DFT results

Compound & Symmetry & System & Functional & Remark & Result \\
\hline
α-alumina & #167 & interstitial Co atom (Co_i), q = 0, S = 1/2, approximately C1 symmetry & r2SCAN on HSE06 geometries & this charge is never the stable one & spin population summed over all Al atoms -0.11 electrons; spin population summed over all Co atoms 1.09 electrons; spin population summed over all O atoms 0.02 electrons \\
AlN (aluminum nitride) & - & Co atom occupying an Al lattice site (Co_Al), S = 3/2 center, net charge -1, symmetry ~C3v & PBEsol on HSE06 geometries & - & spin population summed over all Al atoms 0.11 electrons; spin population summed over all Co atoms 2.39 electrons; spin population summed over all N atoms 0.50 electrons \\